DFT results

CdZn4Se5 (space group I-4m2) was studied in MS2 (remark: doubtful: it includes the strain energy of another functional's geometry), where its formation energy equals -0.6 eV/atom.

TaTi2 (space group Fd-3m) was studied in HSE (remark: doubtful: it includes the strain energy of another functional's geometry), where its formation energy equals 0.2 eV/atom.

YMn2C2 (space group No. 139) (ferromagnetic order) was studied in DFT-LDA (remark: doubtful: it includes the strain energy of another functional's geometry), where its formation energy equals -0.3 eV/atom.

Within GGA-PBEsol, Mg2LaAu2Ga2 (space group No. 166) is found to have a formation energy of -0.6 eV/atom.

Within SevenNet-l3i5 (machine-learned potential), Sc5Co4Si (space group No. 123) is found to have a formation energy of -0.4 eV/atom.

K2PdHg2Cl8 (space group No. 12) was studied in rMS-RPBEl (remark: doubtful: it includes the strain energy of another functional's geometry), where its formation energy equals -0.9 eV/atom.

Sc4ZrAu (space group No. 123) was studied in rev-vdW-DF2 (remark: doubtful: it includes the strain energy of another functional's geometry), where its formation energy equals -0.2 eV/atom.

Within N12, InCuO (space group No. 166) is found to have a formation energy of -0.3 eV/atom.